Relaxed structures from a DFT study of a regular O atom near the interface of SiO2 on Si0.5Ge0.5(001) strained to Si

They can include metastable forms and reference structures, such as a clean host or a free molecule. Learned potentials proposed many of the starting structures, and made any amorphous part.

A reaction's end (Ge44H7O69Si89, charge +1), relaxed in r2SCAN:
209
Lattice="10.8886 0 0 0 10.8886 0 0.5626 0.159 30.5215" pbc="T T T"
O 2.859 8.212 0.073
O 8.414 2.7 0.222
Si 1.502 7.387 0.366
Si 4.465 4.08 0.62
Si 3.956 9.365 0.608
Si 1.317 1.247 0.689
Si 7.32 1.566 0.72
Si 7.496 7.345 0.738
Si 9.097 9.13 0.724
Si 9.456 3.83 0.832
H 2.048 5.992 1.047
Ge 5.619 8.232 1.915
Si 2.822 0.014 1.99
Si 8.3 5.504 2
Ge 0.085 8.302 1.994
Ge 5.776 2.777 2.063
Si 2.981 5.186 2.096
Si 8.268 10.84 2.099
Ge 0.098 2.634 2.153
Ge 4.242 6.8 3.343
Ge 4.244 1.379 3.364
Ge 9.722 6.765 3.429
Si 1.519 9.575 3.43
Ge 9.618 1.268 3.55
Si 1.504 4 3.478
Si 7.034 4.167 3.491
Si 6.883 9.552 3.469
Si 2.916 2.719 4.835
Si 2.871 8.18 4.763
Si 8.32 8.193 4.785
Si 8.33 2.762 4.866
Ge 0.177 5.395 4.883
Ge 5.574 5.427 4.862
Ge 0.148 10.813 4.924
Ge 5.547 10.884 4.879
Ge 1.576 6.816 6.236
Ge 6.996 6.83 6.235
Si 4.165 9.507 6.232
Ge 1.552 1.357 6.254
Ge 6.971 1.391 6.256
Si 4.201 4.08 6.259
Si 9.667 4.057 6.279
Si 9.619 9.484 6.271
Si 8.309 5.405 7.636
Ge 5.588 8.21 7.646
Ge 0.169 2.736 7.683
Ge 5.594 2.766 7.673
Si 2.877 5.42 7.661
Ge 0.149 8.17 7.653
Si 2.848 10.837 7.651
Si 8.299 10.863 7.65
Ge 4.187 1.352 9.03
Ge 9.656 6.763 9.046
Ge 9.642 1.341 9.079
Si 1.555 4.079 9.07
Si 6.991 4.092 9.074
Ge 4.216 6.804 9.074
Si 1.515 9.518 9.066
Si 6.958 9.549 9.063
Si 8.305 8.167 10.406
Si 2.894 2.741 10.46
Si 8.313 2.75 10.483
Ge 5.612 5.414 10.488
Ge 11.04 5.379 10.468
Si 2.862 8.2 10.466
Ge 11.031 10.838 10.493
Ge 5.561 10.889 10.461
Si 9.601 9.476 11.83
Ge 1.568 1.355 11.868
Ge 6.92 1.401 11.887
Si 4.228 4.067 11.881
Si 9.669 4.061 11.896
Ge 1.547 6.774 11.86
Ge 7.014 6.813 11.882
Si 4.176 9.567 11.867
Ge 10.963 8.11 13.221
Ge 5.591 8.241 13.212
Si 8.224 10.801 13.183
Ge 11.074 2.723 13.278
Si 2.915 5.407 13.268
Si 8.348 5.412 13.298
Si 2.872 10.884 13.333
Ge 5.569 2.792 13.386
Ge 9.607 1.242 14.512
Ge 4.274 6.844 14.635
Si 1.463 9.438 14.562
Si 1.597 4.071 14.667
Si 6.921 9.536 14.682
Ge 4.179 1.391 14.832
Si 7.027 4.145 14.755
Ge 9.648 6.772 14.774
Si 10.94 10.716 15.869
Si 8.382 2.654 15.977
Si 2.807 8.162 15.972
Ge 11.133 5.378 16.107
Ge 5.822 5.706 16.13
Si 8.273 8.233 16.09
Si 3.03 2.989 16.228
Ge 5.623 10.883 16.186
O 1.09 0.889 16.562
Si 10.088 3.597 17.262
Si 7.322 1.159 17.431
Si 4.24 4.595 17.368
Si 1.837 6.576 17.404
Si 3.978 9.602 17.361
Si 9.448 9.748 17.382
Si 0.816 1.988 17.724
O 2.309 2.643 17.717
Ge 6.948 7.181 17.78
O 3.075 5.629 17.914
O 8.419 10.922 17.921
H 3.061 10.555 18.045
O 5.022 3.964 18.648
H 9.658 3.987 18.615
O 6.816 2 18.735
O 1.124 7.205 18.724
O 10.007 8.955 18.707
Si 5.337 8.553 18.891
O 0.351 1.17 19.04
Si 6.333 3.397 19.396
O 7.556 4.471 19.422
O 9.608 6.403 19.462
Si 10.648 7.659 19.454
Si 8.025 6.022 19.649
O 5.94 9.843 19.733
O 4.742 7.525 20.031
Si 10.942 1.212 20.626
O 5.869 3.101 20.899
O 9.348 1.155 20.975
O 11.05 8.117 20.952
O 0.686 2.587 21.161
O 7.753 6.335 21.234
Si 5.647 10.399 21.234
O 4.659 0.783 21.303
O 0.717 10.758 21.264
O 3.275 2.969 21.518
Si 4.557 7.661 21.639
Si 4.73 2.339 21.749
O 7.049 10.883 21.85
O 1.595 4.956 21.9
Si 10.941 9.422 21.902
O 3.033 7.266 22.004
Si 8.607 0.245 22.105
Si 1.792 3.336 22.059
O 4.942 9.185 22.056
O 9.361 9.703 22.153
O 5.511 6.646 22.45
Si 7.014 6.11 22.663
Si 2.334 6.059 22.822
O 7.011 4.554 23.136
O 5.224 2.529 23.285
O 0.781 9.139 23.309
O 8.755 0.981 23.532
O 1.527 2.815 23.565
O 3.482 5.232 23.615
O 1.352 6.663 23.948
O 7.68 6.988 23.854
Si 6.227 3.507 24.103
H 1.999 3.218 24.299
Si 0.656 8.023 24.464
O 10.015 7.681 24.765
Si 8.11 1.214 24.982
O 7.232 2.573 24.959
Si 3.942 5.124 25.146
O 5.367 4.377 25.17
Si 8.557 7.203 25.19
O 7.207 10.806 25.401
O 2.779 4.212 25.832
O 4.055 6.585 25.821
O 1.328 8.57 25.816
O 9.341 1.424 26.016
O 8.641 5.783 25.993
O 7.962 8.36 26.17
O 5.447 8.848 26.201
H 2.782 10.595 26.301
Si 6.899 9.562 26.398
O 0.762 2.713 26.661
Si 4.553 7.682 26.899
Si 2.134 9.431 26.913
Si 10.163 2.237 27.13
Si 2.042 3.582 27.117
O 9.345 3.599 27.488
Si 8.925 5.169 27.458
O 3.264 8.427 27.546
O 3.106 2.63 27.877
O 5.254 4.184 27.921
O 6.944 10.188 27.905
O 5.409 6.866 28.025
O 1.626 4.804 28.091
O 10.146 6.036 28.121
O 1.115 9.954 28.068
O 5.402 1.472 28.206
O 7.586 5.339 28.345
O 10.374 1.203 28.374
Si 4.577 2.827 28.507
Si 6.002 5.469 28.589
Si 6.196 0.268 28.957
Si 0.548 5.595 28.983
Si 11.034 10.777 29.063
O 1.334 6.891 29.604
O 9.917 9.758 29.675
H 7.771 7.251 29.831
O 5.141 10.263 29.814
O 7.28 0.974 29.926
O 4.479 3.086 30.113
H 2.438 2.31 30.208
O 10.938 4.623 30.163
O 5.721 5.397 30.201
O 0.965 0.323 30.389

A reaction's end (Ge44H7O69Si89, charge +1), relaxed in r2SCAN:
209
Lattice="10.8886 0 0 0 10.8886 0 0.5626 0.159 30.5215" pbc="T T T"
O 2.826 8.157 0.087
O 8.361 2.623 0.223
Si 3.691 9.484 0.426
Si 4.406 4.139 0.599
Si 1.66 7.062 0.574
Si 1.304 1.27 0.703
Si 7.252 1.516 0.75
Si 7.601 7.301 0.742
Si 9.172 9.106 0.731
Si 9.441 3.731 0.805
H 5.032 8.946 1.09
Si 2.785 5.364 1.83
Si 2.772 0.027 2.029
Ge 5.726 2.806 2.036
Si 8.354 5.445 1.993
Ge 0.147 8.222 1.97
Si 8.284 10.808 2.103
Ge 0.084 2.622 2.179
Ge 5.866 7.99 2.215
Ge 4.137 6.702 3.338
Ge 4.249 1.387 3.358
Si 1.53 4.067 3.389
Ge 9.731 6.77 3.432
Si 1.487 9.537 3.439
Si 7.026 4.149 3.473
Ge 9.612 1.25 3.565
Si 6.964 9.583 3.577
Si 2.893 2.752 4.785
Si 2.874 8.179 4.765
Si 8.359 8.164 4.843
Si 8.322 2.755 4.863
Ge 0.187 5.381 4.861
Ge 5.57 5.416 4.852
Ge 0.151 10.807 4.936
Ge 5.535 10.901 4.9
Ge 1.557 1.378 6.231
Si 4.196 4.065 6.248
Ge 1.575 6.805 6.231
Ge 6.981 6.817 6.244
Si 4.166 9.5 6.238
Ge 6.973 1.396 6.271
Si 9.671 4.056 6.264
Si 9.647 9.479 6.305
Si 8.311 5.396 7.632
Si 2.846 10.849 7.638
Ge 0.167 2.736 7.675
Ge 5.591 2.768 7.678
Si 2.881 5.412 7.654
Ge 0.171 8.159 7.671
Ge 5.586 8.207 7.654
Si 8.302 10.859 7.658
Ge 4.186 1.35 9.03
Ge 9.657 6.757 9.046
Ge 9.646 1.343 9.079
Si 1.554 4.076 9.065
Si 6.993 4.091 9.076
Ge 4.214 6.798 9.074
Si 1.528 9.526 9.068
Si 6.959 9.545 9.068
Si 8.309 8.165 10.406
Si 2.894 2.741 10.458
Si 8.315 2.749 10.484
Ge 5.615 5.415 10.489
Ge 11.043 5.376 10.467
Si 2.869 8.203 10.467
Ge 11.036 10.84 10.492
Ge 5.561 10.888 10.461
Si 9.605 9.476 11.828
Ge 1.571 1.356 11.868
Ge 6.922 1.402 11.886
Si 4.23 4.067 11.878
Si 9.672 4.061 11.896
Ge 1.548 6.777 11.857
Ge 7.017 6.814 11.883
Si 4.182 9.567 11.871
Ge 10.967 8.113 13.22
Ge 5.597 8.244 13.215
Si 8.226 10.802 13.181
Ge 11.078 2.725 13.278
Si 2.919 5.411 13.264
Si 8.352 5.413 13.298
Si 2.876 10.886 13.333
Ge 5.57 2.793 13.384
Ge 9.609 1.244 14.509
Ge 4.278 6.846 14.634
Si 1.467 9.44 14.562
Si 1.601 4.075 14.664
Si 6.925 9.54 14.684
Ge 4.183 1.393 14.833
Si 7.029 4.148 14.753
Ge 9.652 6.777 14.772
Si 10.945 10.72 15.865
Si 8.384 2.657 15.973
Si 2.812 8.165 15.972
Ge 11.138 5.384 16.102
Ge 5.828 5.71 16.13
Si 8.279 8.237 16.089
Si 3.034 2.994 16.227
Ge 5.627 10.886 16.188
O 1.093 0.897 16.553
Si 10.09 3.605 17.254
Si 7.327 1.164 17.43
Si 4.245 4.599 17.367
Si 1.842 6.579 17.402
Si 3.983 9.603 17.364
Si 9.454 9.753 17.38
Si 0.816 1.997 17.715
O 2.31 2.649 17.715
Ge 6.956 7.186 17.78
O 3.081 5.632 17.914
O 8.424 10.927 17.919
H 3.063 10.557 18.045
O 5.03 3.969 18.645
H 9.66 3.995 18.608
O 6.826 2.008 18.733
O 1.129 7.209 18.722
O 10.014 8.96 18.703
Si 5.348 8.558 18.893
O 11.228 1.179 19.027
Si 6.343 3.405 19.394
O 7.565 4.48 19.422
O 9.614 6.411 19.468
Si 10.655 7.666 19.453
Si 8.031 6.031 19.654
O 5.95 9.853 19.729
O 4.765 7.53 20.04
Si 10.942 1.232 20.615
O 5.878 3.111 20.897
O 11.062 8.133 20.947
O 9.351 1.181 20.979
O 0.694 2.61 21.133
O 7.756 6.344 21.237
Si 5.653 10.416 21.226
O 0.72 10.779 21.249
O 4.66 0.796 21.286
O 3.28 2.988 21.501
Si 4.572 7.678 21.647
Si 4.732 2.351 21.738
O 7.053 10.906 21.843
O 1.603 4.977 21.881
Si 10.947 9.443 21.889
Si 1.796 3.357 22.038
O 3.045 7.286 22.003
Si 8.611 0.262 22.102
O 4.95 9.205 22.055
O 9.366 9.719 22.134
O 5.526 6.675 22.473
Si 7.026 6.12 22.672
Si 2.333 6.08 22.811
O 7.009 4.561 23.132
O 5.219 2.535 23.276
O 0.79 9.169 23.295
O 8.759 0.981 23.537
O 1.524 2.832 23.541
O 3.478 5.257 23.611
O 1.333 6.683 23.923
O 7.711 6.978 23.867
Si 6.222 3.513 24.094
H 1.994 3.231 24.28
Si 0.667 8.054 24.451
O 10.024 7.746 24.778
O 7.226 2.579 24.95
Si 8.106 1.222 24.983
Si 3.934 5.126 25.142
O 5.36 4.382 25.159
Si 8.581 7.225 25.203
O 7.199 10.816 25.405
O 2.769 4.2 25.804
O 4.043 6.575 25.841
O 1.373 8.591 25.787
O 9.329 1.436 26.023
O 8.709 5.819 26.021
O 7.95 8.37 26.176
O 5.431 8.851 26.162
H 2.812 10.615 26.312
Si 6.878 9.565 26.385
O 0.769 2.688 26.654
Si 4.551 7.692 26.894
Si 2.15 9.449 26.905
Si 10.163 2.243 27.132
Si 2.046 3.568 27.096
O 9.364 3.617 27.488
Si 8.963 5.193 27.487
O 3.27 8.44 27.551
O 3.13 2.629 27.847
O 5.247 4.248 27.893
O 6.888 10.18 27.903
O 5.439 6.912 28.02
O 1.106 9.969 28.037
O 1.632 4.788 28.068
O 5.472 1.557 28.151
O 10.174 6.036 28.2
O 7.603 5.365 28.345
O 10.36 1.206 28.376
Si 4.595 2.878 28.471
Si 6.018 5.508 28.582
Si 6.129 0.289 28.915
Si 0.575 5.518 29.036
Si 11.044 10.785 29.051
O 9.94 9.767 29.686
O 4.921 10.342 29.653
O 1.376 6.713 29.784
H 7.646 7.302 29.889
O 7.167 0.864 30.008
O 4.492 3.118 30.076
O 10.919 4.432 30.097
O 5.741 5.422 30.191
H 2.484 2.343 30.266
O 1.004 0.344 30.355

A reaction's end (Ge44H7O69Si89, charge +1), relaxed in r2SCAN:
209
Lattice="10.8886 0 0 0 10.8886 0 0.5626 0.159 30.5215" pbc="T T T"
O 2.863 8.185 0.127
O 8.385 2.678 0.239
Si 1.939 6.888 0.398
Si 4.466 4.065 0.597
Si 3.964 9.343 0.624
Si 1.309 1.244 0.681
Si 7.307 1.532 0.743
Si 7.467 7.326 0.73
Si 9.061 9.106 0.688
Si 9.447 3.792 0.841
H 0.868 7.314 1.461
Si 2.9 5.303 1.864
Ge 5.62 8.23 1.944
Si 2.82 0.016 1.977
Si 8.295 5.499 1.994
Ge 5.755 2.759 2.053
Si 8.274 10.817 2.12
Ge 0.099 2.627 2.162
Ge 10.795 8.434 2.205
Ge 4.212 6.766 3.304
Ge 4.211 1.399 3.365
Si 1.508 4.088 3.381
Si 7.013 4.159 3.477
Ge 9.608 6.783 3.517
Si 1.541 9.614 3.472
Si 6.859 9.565 3.492
Ge 9.619 1.268 3.558
Si 2.875 2.782 4.787
Ge 5.548 5.43 4.84
Si 2.875 8.163 4.755
Si 8.316 2.766 4.859
Ge 0.168 5.407 4.862
Si 8.239 8.214 4.857
Ge 5.515 10.91 4.88
Ge 0.134 10.833 4.957
Ge 1.548 1.403 6.243
Si 4.183 4.087 6.245
Ge 1.559 6.824 6.231
Si 4.15 9.512 6.229
Ge 6.957 1.4 6.255
Si 9.659 4.066 6.264
Ge 6.934 6.821 6.265
Si 9.604 9.491 6.293
Si 8.294 5.408 7.63
Si 2.834 10.858 7.636
Ge 0.152 2.752 7.684
Ge 5.577 2.776 7.665
Si 2.864 5.426 7.654
Ge 5.551 8.219 7.666
Ge 11.029 8.174 7.66
Si 8.283 10.877 7.659
Ge 4.177 1.358 9.025
Ge 9.642 6.765 9.044
Ge 9.627 1.355 9.082
Si 1.543 4.088 9.069
Si 6.977 4.098 9.07
Ge 4.186 6.809 9.084
Si 1.504 9.537 9.059
Si 6.943 9.554 9.066
Si 8.294 8.173 10.404
Si 2.884 2.747 10.456
Si 8.297 2.761 10.485
Ge 5.599 5.422 10.485
Ge 11.029 5.387 10.468
Si 2.842 8.215 10.468
Ge 11.019 10.849 10.491
Ge 5.549 10.897 10.461
Si 9.591 9.483 11.828
Ge 1.559 1.363 11.866
Ge 6.909 1.409 11.888
Si 4.218 4.072 11.878
Si 9.659 4.069 11.896
Ge 1.533 6.785 11.86
Ge 7.004 6.819 11.88
Si 4.166 9.575 11.868
Ge 10.952 8.119 13.222
Ge 5.584 8.249 13.21
Si 8.214 10.808 13.181
Ge 11.066 2.731 13.276
Si 2.907 5.416 13.263
Si 8.339 5.419 13.297
Si 2.863 10.892 13.332
Ge 5.558 2.797 13.386
Ge 9.6 1.247 14.51
Ge 4.269 6.85 14.632
Si 1.458 9.444 14.562
Si 1.591 4.078 14.662
Si 6.914 9.542 14.681
Ge 4.171 1.395 14.835
Si 7.02 4.15 14.753
Ge 9.641 6.779 14.772
Si 10.936 10.722 15.866
Si 8.374 2.659 15.974
Si 2.805 8.168 15.971
Ge 11.128 5.385 16.102
Ge 5.819 5.712 16.127
Si 8.27 8.241 16.087
Si 3.024 2.996 16.227
Ge 5.615 10.885 16.189
O 1.087 0.898 16.554
Si 10.082 3.605 17.255
Si 7.317 1.163 17.429
Si 4.237 4.6 17.365
Si 1.835 6.58 17.398
Si 3.976 9.598 17.371
Si 9.446 9.754 17.381
Si 0.808 1.996 17.716
O 2.301 2.652 17.715
Ge 6.953 7.184 17.775
O 3.073 5.634 17.911
O 8.415 10.928 17.919
H 3.058 10.551 18.056
O 5.02 3.969 18.643
H 9.658 3.993 18.611
O 6.812 2.003 18.733
O 1.124 7.214 18.716
O 10.004 8.961 18.705
Si 5.348 8.55 18.895
O 11.223 1.176 19.028
Si 6.333 3.404 19.391
O 7.558 4.475 19.41
O 9.612 6.409 19.461
Si 10.651 7.666 19.45
Si 8.029 6.025 19.645
O 5.95 9.846 19.729
O 4.781 7.516 20.046
Si 10.945 1.223 20.617
O 5.874 3.115 20.897
O 11.064 8.125 20.945
O 9.356 1.168 20.988
O 0.696 2.601 21.136
O 7.759 6.327 21.231
Si 5.66 10.405 21.229
O 0.729 10.77 21.247
O 4.673 0.79 21.29
O 3.282 2.973 21.512
Si 4.738 2.344 21.742
Si 4.587 7.665 21.653
O 7.063 10.885 21.846
O 1.605 4.967 21.889
Si 10.962 9.432 21.892
Si 1.797 3.345 22.044
O 3.061 7.267 22.004
Si 8.619 0.245 22.111
O 4.955 9.195 22.057
O 9.382 9.707 22.151
O 5.543 6.668 22.486
Si 7.042 6.104 22.671
Si 2.349 6.064 22.815
O 7.026 4.546 23.137
O 5.232 2.525 23.279
O 0.82 9.156 23.29
O 8.76 0.964 23.547
O 1.519 2.82 23.546
O 3.492 5.228 23.605
O 1.367 6.676 23.94
O 7.748 6.96 23.855
Si 6.237 3.497 24.099
H 1.993 3.215 24.283
Si 0.701 8.052 24.456
O 10.057 7.743 24.778
Si 8.11 1.197 24.995
O 7.232 2.557 24.961
Si 3.948 5.106 25.136
O 5.378 4.371 25.163
Si 8.616 7.205 25.192
O 7.21 10.789 25.422
O 2.788 4.18 25.806
O 4.052 6.559 25.828
O 1.404 8.599 25.791
O 9.336 1.412 26.031
O 8.756 5.792 25.999
O 7.978 8.337 26.172
O 5.462 8.815 26.206
Si 6.912 9.533 26.408
H 2.866 10.588 26.372
O 0.809 2.625 26.627
Si 4.572 7.646 26.906
Si 2.185 9.421 26.937
Si 10.2 2.21 27.123
Si 2.081 3.506 27.085
O 9.434 3.603 27.482
Si 9.015 5.173 27.466
O 3.289 8.387 27.573
O 3.175 2.57 27.82
O 5.332 4.134 27.901
O 6.962 10.134 27.925
O 5.439 6.817 28.015
O 1.651 4.692 28.09
O 1.137 9.935 28.07
O 5.454 1.432 28.208
O 10.233 6.028 28.162
O 7.652 5.335 28.322
O 10.396 1.182 28.374
Si 4.627 2.79 28.485
Si 6.065 5.428 28.569
Si 6.213 0.218 28.972
Si 0.617 5.501 29.012
Si 11.053 10.755 29.062
O 1.498 6.702 29.693
O 9.926 9.735 29.659
H 7.724 7.256 29.824
O 5.134 10.226 29.814
O 7.291 0.905 29.959
O 4.485 3.069 30.082
H 2.426 2.298 30.188
O 10.937 4.527 30.154
O 5.789 5.348 30.18
O 0.953 0.306 30.404

A reaction's end (Ge44H7O69Si89, charge +1), relaxed in HSE06:
209
Lattice="10.8886 0 0 0 10.8886 0 0.5626 0.159 30.5215" pbc="T T T"
O 2.869 8.195 0.098
O 8.411 2.696 0.243
Si 1.513 7.375 0.386
Si 4.473 4.089 0.625
Si 3.961 9.354 0.625
Si 1.325 1.227 0.692
Si 7.321 1.559 0.732
Si 9.108 9.13 0.734
Si 9.457 3.821 0.847
Si 7.51 7.34 0.759
H 2.05 5.972 1.064
Ge 5.631 8.227 1.928
Si 8.305 5.497 2.017
Ge 0.087 8.297 2.009
Si 2.818 10.884 2.004
Ge 5.774 2.771 2.068
Si 2.993 5.192 2.108
Si 8.272 10.835 2.108
Ge 0.11 2.623 2.154
Ge 4.24 1.374 3.368
Ge 4.25 6.806 3.359
Ge 9.724 6.761 3.44
Si 1.52 9.566 3.446
Si 1.512 3.994 3.481
Si 7.033 4.162 3.498
Si 6.889 9.549 3.478
Ge 9.623 1.266 3.555
Si 2.917 2.715 4.84
Si 2.873 8.177 4.775
Si 8.322 8.191 4.79
Si 8.332 2.76 4.867
Ge 0.184 5.388 4.886
Ge 5.575 5.423 4.869
Ge 0.147 10.809 4.932
Ge 5.547 10.883 4.881
Ge 1.58 6.809 6.242
Ge 6.998 6.826 6.239
Si 4.167 9.506 6.237
Ge 1.555 1.353 6.259
Ge 6.974 1.388 6.257
Si 4.2 4.076 6.263
Si 9.668 4.054 6.279
Si 9.617 9.48 6.276
Si 8.312 5.399 7.635
Ge 5.589 8.207 7.647
Ge 0.169 2.734 7.684
Ge 5.597 2.764 7.672
Si 2.88 5.414 7.665
Ge 0.15 8.166 7.653
Si 2.85 10.832 7.654
Si 8.299 10.859 7.652
Ge 4.188 1.351 9.028
Ge 9.657 6.76 9.045
Ge 9.64 1.339 9.079
Si 1.556 4.075 9.07
Si 6.995 4.089 9.071
Ge 4.216 6.802 9.075
Si 1.516 9.514 9.063
Si 6.959 9.546 9.063
Si 8.304 8.165 10.401
Si 2.894 2.739 10.456
Si 8.311 2.748 10.481
Ge 5.614 5.41 10.483
Ge 11.041 5.378 10.466
Si 2.859 8.199 10.463
Ge 11.032 10.834 10.487
Ge 5.562 10.887 10.459
Si 9.6 9.473 11.822
Ge 1.569 1.351 11.861
Ge 6.919 1.4 11.887
Si 4.227 4.065 11.873
Si 9.666 4.061 11.889
Ge 1.547 6.773 11.86
Ge 7.014 6.812 11.877
Si 4.172 9.567 11.86
Ge 10.96 8.113 13.218
Ge 5.586 8.24 13.201
Si 8.225 10.794 13.175
Ge 11.072 2.722 13.264
Si 2.918 5.404 13.259
Si 8.346 5.41 13.289
Si 2.871 10.881 13.327
Ge 5.563 2.79 13.381
Ge 9.609 1.241 14.5
Si 1.596 4.068 14.649
Ge 4.271 6.844 14.627
Si 1.464 9.441 14.559
Si 7.023 4.146 14.743
Si 6.915 9.534 14.669
Ge 4.173 1.388 14.828
Ge 9.64 6.773 14.764
Si 10.937 10.714 15.861
Si 8.377 2.652 15.954
Si 2.806 8.161 15.967
Ge 11.133 5.377 16.081
Ge 5.821 5.708 16.12
Si 8.255 8.227 16.078
Si 3.017 2.987 16.216
Ge 5.621 10.878 16.175
O 1.076 0.873 16.583
Si 10.081 3.6 17.231
Si 7.321 1.161 17.411
Si 4.232 4.591 17.35
Si 1.833 6.57 17.388
Si 3.98 9.597 17.356
Si 9.434 9.742 17.356
Si 0.803 1.996 17.717
O 2.294 2.647 17.699
Ge 6.941 7.177 17.779
O 3.071 5.627 17.895
O 8.417 10.923 17.894
H 3.063 10.553 18.033
O 5.023 3.962 18.622
H 9.641 4.006 18.576
O 6.817 2.008 18.708
O 1.109 7.195 18.701
O 9.998 8.94 18.669
Si 5.333 8.553 18.895
O 11.222 1.216 19.05
Si 6.328 3.396 19.378
O 7.549 4.469 19.415
Si 10.64 7.659 19.432
O 9.601 6.405 19.463
Si 8.022 6.016 19.649
O 5.929 9.845 19.733
O 4.746 7.531 20.04
Si 10.931 1.237 20.634
O 5.852 3.096 20.875
O 11.051 8.14 20.918
O 9.342 1.179 20.992
O 0.676 2.603 21.183
O 7.751 6.321 21.232
Si 5.642 10.404 21.23
O 0.707 10.776 21.249
O 4.652 0.785 21.296
O 3.266 2.969 21.52
Si 4.566 7.67 21.646
Si 4.722 2.34 21.736
O 7.045 10.89 21.838
O 1.6 4.962 21.919
Si 10.933 9.435 21.873
O 3.046 7.265 22.009
Si 8.6 0.248 22.102
Si 1.791 3.343 22.072
O 4.938 9.196 22.058
O 9.354 9.708 22.119
O 5.53 6.675 22.464
Si 7.025 6.114 22.666
Si 2.337 6.071 22.831
O 6.995 4.562 23.143
O 5.223 2.531 23.266
O 0.765 9.15 23.281
O 8.747 0.951 23.542
O 1.536 2.818 23.576
O 3.479 5.25 23.631
O 7.719 6.978 23.85
O 1.349 6.689 23.942
Si 6.216 3.503 24.095
H 1.995 3.229 24.311
Si 0.662 8.053 24.451
O 10.03 7.715 24.791
O 7.225 2.567 24.939
Si 8.103 1.212 24.985
O 5.349 4.351 25.171
Si 3.938 5.12 25.158
Si 8.575 7.216 25.194
O 7.2 10.814 25.426
O 2.766 4.221 25.841
O 4.072 6.572 25.838
O 1.359 8.624 25.776
O 9.335 1.441 26.011
O 8.671 5.803 26.004
O 7.954 8.368 26.162
O 5.445 8.844 26.22
H 2.813 10.621 26.344
Si 6.893 9.564 26.41
O 0.766 2.707 26.674
Si 4.552 7.677 26.912
Si 2.144 9.447 26.912
Si 10.162 2.238 27.13
Si 2.042 3.581 27.125
O 9.353 3.607 27.488
Si 8.939 5.177 27.464
O 3.255 8.42 27.541
O 3.117 2.64 27.878
O 5.276 4.178 27.933
O 6.931 10.187 27.919
O 5.402 6.861 28.041
O 1.62 4.791 28.107
O 10.155 6.034 28.143
O 1.104 9.948 28.057
O 5.396 1.473 28.24
O 7.593 5.353 28.338
O 10.365 1.19 28.362
Si 4.581 2.835 28.52
Si 6.012 5.47 28.596
Si 6.193 0.265 28.977
Si 0.552 5.583 29.003
Si 11.031 10.772 29.056
O 1.351 6.865 29.633
O 9.925 9.755 29.686
O 5.143 10.26 29.838
O 7.278 0.965 29.944
H 7.789 7.237 29.854
O 4.462 3.114 30.118
H 2.482 2.278 30.225
O 10.932 4.618 30.18
O 5.742 5.394 30.208
O 0.97 0.325 30.373
